[DFT (r2SCAN)] olivine YNaGeO₄: calculated Kane energy of the transition across the least direct gap = 1.60 eV
[DFT (r2SCAN)] Cu₄GeS₄ (space group #14): formation energy = -0.3 eV/atom
[DFT (r2SCAN)] Ho₂C₂Te (space group #15): volume = 20 Å³/atom
[DFT (r2SCAN)] Rh₁₅Sc₅B (space group #123): volume = 15 Å³/atom
[r2SCAN+DMFT at 600 K with a fixed double counting] hexagonal Mn₅Si₃: resistivity's change with a tenth of the assumed scattering rate = 9 %, paramagnet's electronic thermal conductivity at 600 K by DMFT = 8.7 W/(m K)
[r2SCAN+rVV10] BaHf4N6 (space group Cmcm), (001) surface: surface energy = 1.7 J/m2
[r2SCAN, with HSE06's ε∞] RuMgLaSrO₆ (space group #4): static dielectric constant = 21
[strained cells' stresses (r2SCAN+rVV10)] stannite InZn₂CuSe₄: longitudinal modulus, as AMSET was given it = 101 GPa